First-principles data

Formula, Space group, Theory, Remark, ΔH_mix relative to HgMg₃Se₄ (P4̄3m) and HgMg₃Te₄ (P4̄3m) [meV per atom]
orthorhombic HgMg₃Te₂Se₂, "Cmm2, orthorhombic", PBEsol+D3(BJ), doubtful: it includes the strain energy of another functional's geometry, 15.93
rhombohedral HgMg₃Te₃Se, "R3m, rhombohedral", hybrid DFT (HSE06), doubtful: it includes the strain energy of another functional's geometry, 10.94